## freestanding Hf0.5Zr0.5O2 membrane with (101) faces and 8 cation layers, derived from the polar oIII polymorph (Pca2_1), polar axis along c, alternating Hf and Zr planes, 4 H2O adsorbed on each surface and 1 H⁺ transferred from the positive to the negative surface per 37 Å² cell
r2SCAN+rVV10 results
remark: not checked against measurements; some molecules are loosely bound and turn easily; sensitive to the arrangement of H; the k-mesh can miss a band edge
electron affinity (EA) based on the bulk conduction band edge, on the face with positive polarisation charge: 1.79 eV
electron affinity of the P− face measured from the bulk EC: 0.46 eV

## freestanding HfO2 membrane with (111) faces and 2 cation layers, derived from the polar oIII polymorph (Pca2_1), Ps along c, 1 × (F⁻ adsorbed on the + face, F replacing O on the − face) per cell of area 45 Å²
HSE06 on r2SCAN+rVV10 geometries results
remark: not checked against measurements; the k-mesh can miss a band edge
electron affinity (EA) based on the bulk conduction band edge, on the face with positive polarisation charge: 2.59 eV
electron affinity of the P− face measured from the bulk EC: 1.90 eV

## unsupported (11-20) nanosheet of 6 cation layers taken from the wurtzite polymorph of ZnO (P6_3mc), bare surfaces
r2SCAN+rVV10 results
remark: not checked against measurements; the k-mesh can miss a band edge
χ (bulk CBM, two-surface average): 5.12 eV

## anatase TiO2 (112) (bulk I41/amd, free-standing slab, 6 cation layers), pristine surfaces, 2D lattice optimized, areas of the initial as-cut cell
r2SCAN+rVV10 results
remark: not checked against measurements; the k-mesh can miss a band edge
χ (bulk CBM, two-surface average): 5.66 eV

## freestanding (101)-oriented tetragonal ZrO2 (P42/nmc) thin film with a thickness of 6 cation layers, uncapped and unpassivated, modeled in a 1×2 cell, hkl referred to a 3.6 × 3.6 × 5.2 Å unit cell
one-shot HSE06 on r2SCAN+rVV10 orbitals and geometries results
remark: not checked against measurements; the k-mesh can miss a band edge
χ (bulk CBM, two-surface average): 2.46 eV

## free-standing (0001) film of 4 cation layers cut from hexagonal (P-3m1) La2O3, indexed with a = 3.9 Å, b = 3.9 Å, c = 6.1 Å, clean slab biaxially strained by +2%
HSE06 on r2SCAN+rVV10 geometries results
remark: not checked against measurements; the k-mesh can miss a band edge
χ (bulk CBM, two-surface average): 0.64 eV

## free-standing β-Ga2O3 (-201) slab (C2/m phase) with 10 cation layers, indices in the a, b, c = 12.2, 3.0, 5.8 Å setting, adsorbate-free
one-shot HSE06 on r2SCAN+rVV10 orbitals and geometries results
remark: not checked against measurements; the k-mesh can miss a band edge
χ (bulk CBM, two-surface average): 5.09 eV

## a free-standing (110) film of 10 cation layers cut from zinc blende (F-43m) GaN, indexed on a 4.5 × 4.5 × 4.5 Å cell, bare
one-shot HSE06 on r2SCAN+rVV10 orbitals and geometries results
remark: not checked against measurements; the k-mesh can miss a band edge
χ (bulk CBM, two-surface average): 3.71 eV

## a free-standing (110) film of 8 cation layers cut from cubic (fluorite, Fm-3m) CeO2, with 1 × (O replaced by 2 F) on each face per 42 Å² cell
one-shot HSE06 on r2SCAN+rVV10 orbitals and geometries results
remark: not checked against measurements; one-shot gaps come out too wide in this compound; the k-mesh can miss a band edge
χ (bulk CBM, two-surface average): 3.93 eV

## a free-standing (100) film of 3 cation layers cut from body-centred tetragonal (P42/mnm) AlN, indexed on a 5.3 × 5.3 × 3.1 Å cell, bare
r2SCAN+rVV10 results
remark: not checked against measurements; the k-mesh can miss a band edge
χ (bulk CBM, two-surface average): 1.60 eV

## freestanding Al2O3 thin film with (001) surfaces and 6 cation layers derived from the bulk θ structure (C2/m), 2×1 slab supercell, top and bottom each binding 2 HCl per 34 Å² cell, (hkl) in the 11.8 × 2.9 × 5.6 Å setting
r2SCAN+rVV10 results
remark: not checked against measurements; sensitive to the arrangement of H; the k-mesh can miss a band edge
χ (bulk CBM, two-surface average): 2.71 eV

## 10-cation-layer free-standing (110) slab of NaCl-type MgO (Fm-3m), 2×2 supercell, 2 HF adsorbed on each surface per 50 Å² cell
one-shot HSE06 on r2SCAN+rVV10 orbitals and geometries results
remark: not checked against measurements; sensitive to the arrangement of H; the k-mesh can miss a band edge
χ (bulk CBM, two-surface average): 1.28 eV